Calculated properties

Formula; Space group; Case; Method; Result
Th3Ru; Cmcm; wavelength: 633, thickness: 10; PBEsol; "yellowness (b*) 2; CIELAB chroma C*_ab 2; fraction of incident solar radiation absorbed by a flat surface 27 %; visible light transmittance of a film 10 nm thick 16 %; energy width of the hyperbolic regime 0.00 eV; variation of reflectance R with polarisation at 633 nm 10 points"
Li6Au7Al16; Fm-3m; wavelength: 633, thickness: 10; PBEsol; "yellowness (b*) -3; CIELAB chroma C*_ab 3; fraction of incident solar radiation absorbed by a flat surface 37 %; visible light transmittance of a film 10 nm thick 14 %; energy width of the hyperbolic regime 0.00 eV; variation of reflectance R with polarisation at 633 nm 0 points"
NaPtB; Pbam; wavelength: 633, thickness: 10; PBEsol; "yellowness (b*) -17; CIELAB chroma C*_ab 17; fraction of incident solar radiation absorbed by a flat surface 59 %; visible light transmittance of a film 10 nm thick 70 %; energy width of the hyperbolic regime 0.18 eV; variation of reflectance R with polarisation at 633 nm 11 points"
Li2Mg2Ga5Al; P4/mmm; wavelength: 300, thickness: 10; PBEsol; "yellowness (b*) -3; CIELAB chroma C*_ab 4; fraction of incident solar radiation absorbed by a flat surface 18 %; visible light transmittance of a film 10 nm thick 17 %; energy width of the hyperbolic regime 0.00 eV; variation of reflectance R with polarisation at 300 nm 2 points"
Mg2PdZn; Fm-3m; wavelength: 633, thickness: 10; PBEsol; "yellowness (b*) 4; CIELAB chroma C*_ab 5; fraction of incident solar radiation absorbed by a flat surface 21 %; visible light transmittance of a film 10 nm thick 25 %; energy width of the hyperbolic regime 0.00 eV; variation of reflectance R with polarisation at 633 nm 0 points"
CaMg7B2; P3m1; wavelength: 633, thickness: 10; PBEsol; "yellowness (b*) 1; CIELAB chroma C*_ab 2; fraction of incident solar radiation absorbed by a flat surface 13 %; visible light transmittance of a film 10 nm thick 33 %; energy width of the hyperbolic regime 0.00 eV; variation of reflectance R with polarisation at 633 nm 4 points"
Ca2Mg17; R-3m; wavelength: 350, thickness: 10; PBEsol; "yellowness (b*) 0.00; CIELAB chroma C*_ab 0.00; fraction of incident solar radiation absorbed by a flat surface 15 %; visible light transmittance of a film 10 nm thick 29 %; energy width of the hyperbolic regime 0.00 eV; variation of reflectance R with polarisation at 350 nm 2 points"
CaBiI; P2_1/m; wavelength: 633, thickness: 10; r2SCAN; "yellowness (b*) 26; CIELAB chroma C*_ab 27; fraction of incident solar radiation absorbed by a flat surface 45 %; visible light transmittance of a film 10 nm thick 76 %; energy width of the hyperbolic regime 1.57 eV; variation of reflectance R with polarisation at 633 nm 55 points"
Sc2SF2; P-3m1; wavelength: 633, thickness: 10; PBEsol; "yellowness (b*) 7; CIELAB chroma C*_ab 7; fraction of incident solar radiation absorbed by a flat surface 41 %; luminous transmittance T_lum at a film thickness of 10 nm 47 %; energy width of the hyperbolic regime 0.97 eV"
AuGa2Al3; Cmcm; wavelength: 300, thickness: 10; PBEsol; "yellowness (b*) -1; CIELAB chroma C*_ab 2; fraction of incident solar radiation absorbed by a flat surface 19 %; visible light transmittance of a film 10 nm thick 10 %; energy width of the hyperbolic regime 0.00 eV; variation of reflectance R with polarisation at 300 nm 6 points"
PdAuCd2; Fm-3m; wavelength: 633, thickness: 10; PBEsol; "yellowness (b*) 31; CIELAB chroma C*_ab 32; fraction of incident solar radiation absorbed by a flat surface 22 %; visible light transmittance of a film 10 nm thick 60 %; energy width of the hyperbolic regime 0.00 eV; variation of reflectance R with polarisation at 633 nm 0 points"
CaZn; Cmcm; wavelength: 555, thickness: 10; PBEsol; "yellowness (b*) 10; CIELAB chroma C*_ab 10; fraction of incident solar radiation absorbed by a flat surface 26 %; visible light transmittance of a film 10 nm thick 49 %; energy width of the hyperbolic regime 0.00 eV; variation of reflectance R with polarisation at 555 nm 15 points"
ScAlGe; Cmcm; wavelength: 250, thickness: 10; PBEsol; "yellowness (b*) 1; CIELAB chroma C*_ab 2; fraction of incident solar radiation absorbed by a flat surface 43 %; visible light transmittance of a film 10 nm thick 19 %; energy width of the hyperbolic regime 0.00 eV; variation of reflectance R with polarisation at 250 nm 8 points"
CrB-type ZrPt; -; wavelength: 633, thickness: 10; PBEsol; "yellowness (b*) 4; CIELAB chroma C*_ab 4; fraction of incident solar radiation absorbed by a flat surface 43 %; visible light transmittance of a film 10 nm thick 26 %; energy width of the hyperbolic regime 0.00 eV; variation of reflectance R with polarisation at 633 nm 15 points"
Li2CaMg2Tl5; P4/mmm; wavelength: 300, thickness: 10; PBEsol; "yellowness (b*) 14; CIELAB chroma C*_ab 15; fraction of incident solar radiation absorbed by a flat surface 15 %; visible light transmittance of a film 10 nm thick 43 %; energy width of the hyperbolic regime 0.00 eV; variation of reflectance R with polarisation at 300 nm 7 points"
Au2GaAl3; P-4m2; wavelength: 633, thickness: 10; PBEsol; "yellowness (b*) -17; CIELAB chroma C*_ab 17; fraction of incident solar radiation absorbed by a flat surface 31 %; visible light transmittance of a film 10 nm thick 34 %; energy width of the hyperbolic regime 0.00 eV; variation of reflectance R with polarisation at 633 nm 2 points"
CaMgAg; Pnma; wavelength: 350, thickness: 10; PBEsol; "yellowness (b*) 4; CIELAB chroma C*_ab 4; fraction of incident solar radiation absorbed by a flat surface 21 %; visible light transmittance of a film 10 nm thick 43 %; energy width of the hyperbolic regime 0.00 eV; variation of reflectance R with polarisation at 350 nm 11 points"
KPt2Si2; P4/nmm; wavelength: 633, thickness: 10; r2SCAN; "yellowness (b*) 11; CIELAB chroma C*_ab 12; fraction of incident solar radiation absorbed by a flat surface 33 %; visible light transmittance of a film 10 nm thick 31 %; energy width of the hyperbolic regime 0.00 eV; variation of reflectance R with polarisation at 633 nm 1 points"
Sr2CuZnSi2; P-6m2; wavelength: 633, thickness: 10; r2SCAN; "yellowness (b*) 10; CIELAB chroma C*_ab 13; fraction of incident solar radiation absorbed by a flat surface 49 %; visible light transmittance of a film 10 nm thick 37 %; energy width of the hyperbolic regime 0.31 eV; variation of reflectance R with polarisation at 633 nm 16 points"
Nb2In7C; R-3m; wavelength: 633, thickness: 10; PBEsol; "yellowness (b*) 2; CIELAB chroma C*_ab 2; fraction of incident solar radiation absorbed by a flat surface 18 %; visible light transmittance of a film 10 nm thick 13 %; energy width of the hyperbolic regime 0.00 eV; variation of reflectance R with polarisation at 633 nm 10 points"
AcAu2; P6/mmm; wavelength: 633, thickness: 10; PBE; "yellowness (b*) 35; CIELAB chroma C*_ab 35; fraction of incident solar radiation absorbed by a flat surface 34 %; luminous transmittance T_lum at a film thickness of 10 nm 51 %; energy width of the hyperbolic regime 0.00 eV"
LiAuSb; F-43m; wavelength: 633, thickness: 10; PBEsol; "yellowness (b*) 30; CIELAB chroma C*_ab 40; fraction of incident solar radiation absorbed by a flat surface 37 %; luminous transmittance T_lum at a film thickness of 10 nm 73 %; energy width of the hyperbolic regime 0.00 eV"
LiCaCd; Imm2; wavelength: 670, thickness: 10; PBEsol; "yellowness (b*) 10; CIELAB chroma C*_ab 10; fraction of incident solar radiation absorbed by a flat surface 24 %; visible light transmittance of a film 10 nm thick 54 %; energy width of the hyperbolic regime 0.00 eV; variation of reflectance R with polarisation at 670 nm 6 points"
ZnAl; P6_3/mmc; wavelength: 633, thickness: 10; PBEsol; "yellowness (b*) 0.00; CIELAB chroma C*_ab 1; fraction of incident solar radiation absorbed by a flat surface 11 %; visible light transmittance of a film 10 nm thick 9 %; energy width of the hyperbolic regime 0.00 eV; variation of reflectance R with polarisation at 633 nm 1 points"